a-Hf0.64La0.18Y0.11Al0.07Ox | r2SCAN+rVV10 (remark: a learned potential made the glass) | mass per unit volume: 7.965 g/cm³ | Young's modulus E: 121 GPa | average coordination number of the cations: 6.36 | average bond distance: 2.189 Å | energy of formation from the elements: -3.73 eV atom⁻¹
a-Si-Al-La-O-N (cation ratio Si:Al:La = 60:24:16, N/(N+O) = 0.53) | r2SCAN with HSE06's shift (remark: a learned potential made the glass) | index of refraction (n) for 633 nm light: 1.930